DFT results

- In6PAs5 in R3, #146: HSE06 calculated band gap Eg 0.63 eV
- PdAuSnBi in P3m1, #156: BLYP calculated band gap Eg 0.00 eV
- Ba9In4 in P-1, #2, neutral Ba vacancy (V_Ba) (3-fold site), 26-atom cell: HSE06 electronic density of states near the Fermi level (within about 0.4 eV) 0.991 states/eV per atom
- FeCo2PdNi4 in P-4m2: BEEF-vdW electronic density of states near the Fermi level (within about 0.4 eV) 1.097 states/eV per atom, DOS spin polarization near EF -66.72 %, largest on-site spin moment 2.718 μB
- GaAlAs2 in P3m1, Si substituting for Al (site 3 of 3), 1 in 9: r2SCAN calculated energy of the lowest unoccupied state relative to the highest occupied state 0.000 eV
- MoRu3Ni2 in Amm2, #38: PET-OMat-S (machine-learned potential) polycrystalline shear modulus in the Voigt-Reuss-Hill approximation 109.7 GPa, VRH Young's modulus 286.9 GPa, VRH Poisson's ratio 0.308, longitudinal sound velocity vl (polycrystalline) 6.049 km/s, transverse elastic wave velocity in the polycrystal 3.183 km/s, ΘD (elastic) 448.3 K
- La3CoAl3Si2, (10-10) film, about 12 Å thick (on the ordered crystal's own axes): PBEsol a-axis lattice constant 4.333 Å, unit cell dimension b 7.068 Å, average nearest-neighbor distance 2.709 Å, thickness d from the bottommost to the topmost atom 10.95 Å
- AuCu4 in C2/m, #12, neutral Au vacancy (V_Au), 30-atom cell, Au-rich: vdW-DF-cx (remark: doubtful: it includes the strain energy of another functional's geometry) defect formation enthalpy ΔHf 1.87 eV
- NbRh2Zn in I4/mmm, (100) surface, 4.0 Å film: HISS calculated band gap Eg 0.00 eV
- Ta3MoS6Se2 in Imm2, #44: HISS electronic density of states near the Fermi level (within about 0.4 eV) 0.385 states/eV per atom
- spinel FeV2O4: PBEsol+U electronic density of states near the Fermi level (within about 0.4 eV) 0.489 states/eV per atom, largest on-site spin moment 4.038 μB
- Pb3CdSn3Te7 in P1, #1, neutral Te antisite on the Pb site (Te_Pb) (site 2 of 3), 28-atom cell, from the pure elements: HSE06 (remark: doubtful: it includes the strain energy of another functional's geometry) defect formation enthalpy ΔHf 1.49 eV
- WGe2 (tungsten digermanide) in I4/mmm, #139: LDA (remark: doubtful: it includes the strain energy of another functional's geometry) formation energy from the elements -0.03 eV per atom
- Ti4Pd4Au3(001) surface in I4/mmm, #139, 15.7 Å film: r2SCAN electronic density of states near the Fermi level (within about 0.2 eV) 0.909 states/eV per atom
- Ba2CuGeSi2 in Fmmm, #69, neutral Ge vacancy (V_Ge), 24-atom cell, from the pure elements: r2SCAN defect formation enthalpy ΔHf 2.30 eV
- PbBAsO5 in P3_1, #144, neutral O vacancy (V_O) (site 3 of 5), 24-atom cell, from the pure elements: LAK (remark: doubtful: it includes the strain energy of another functional's geometry) defect formation enthalpy ΔHf 1.81 eV
- ordered TaW0.5Mo0.5Se4 in P3m1, #156, Nb on the Ta site (Nb_Ta) (site 2 of 2), 1 in 6: MACE-MPA-0 (machine-learned potential) (remark: doubtful: it includes the strain energy of another functional's geometry) substitutional energy -0.18 eV
- Mo2CrRuN4 in P3m1, #156, neutral Cr antisite on the Mo site (Cr_Mo) (site 2 of 2), 32-atom cell, from the pure elements: r2SCAN defect formation enthalpy ΔHf 0.25 eV
- Li2TlI3 in P-4m2, neutral I interstitial, 48-atom cell: DD-r²SCANH calculated energy of the lowest unoccupied state relative to the highest occupied state 1.753 eV, net μ_spin per cell 1 μB, largest on-site spin moment 0.309 μB
- MoSSe in Pmma, #51, neutral S vacancy (V_S), 24-atom cell, from the pure elements: rev-vdW-DF2 defect formation enthalpy ΔHf 3.30 eV
- Hf2ZrSnSe8 in P2/m, neutral Se vacancy (site 4 of 4), 24-atom cell: HISS electronic density of states near the Fermi level (within about 0.4 eV) 0.244 states/eV per atom
- Ag3CuAl3(110) surface in I4mm, #107, 6.3 Å film: r²SCAN+rVV10 (remark: doubtful) electronic density of states near the Fermi level (within about 0.2 eV) 0.303 states/eV per atom
- RbCaCl3 (rubidium calcium chloride) in I4/mcm, #140, (100) face, 3.7 Å film: HSE06 VBM depth below vacuum 7.58 eV
- Co4Pt4Ni5Rh in Pm, #6: SevenNet-l3i5 (machine-learned potential) polycrystalline shear modulus in the Voigt-Reuss-Hill approximation 67.69 GPa, VRH Young's modulus 183.5 GPa, highest zone-center phonon frequency of the computed cell 327.9 1/cm, enthalpy of mixing ΔH_mix from the R3m end members Co2Pt2Ni3 and Co2Pt2Rh3 1.445 meV atom⁻¹, VRH Poisson's ratio 0.355, longitudinal sound velocity vl (polycrystalline) 4.800 km/s